Formula & Symmetry & Method & Result \\
\hline
LaCu2InO4 & P-3m1, No. 164 & OFR2 & volume 15.9 Å³/atom \\
NiGa & Cmcm, No. 63 & HISS & density of states within about 0.2 eV of the Fermi level 0.219 states/eV per atom; mean Fermi velocity 10.82 10⁵ m/s \\